formula  theory  result
F-43m GaAs(110) on F-43m BeTe(110)  r2SCAN+rVV10  hole barrier from GaAs into BeTe 0.18 eV
CuAlTe2(110) covered by BaBiO3(111)  r2SCAN+rVV10 with HSE06 band edges  hole barrier from BaBiO3 into CuAlTe2 -0.38 eV; electron barrier from CuAlTe2 into BaBiO3 -1.91 eV